First-principles data

Calculations on the (11-20) face of trigonal ordered In0.5Ga0.5As (P3m1, no. 156) (8.4 Å thick layer) with PBE+D3(BJ) yield an IP of 5.00 eV.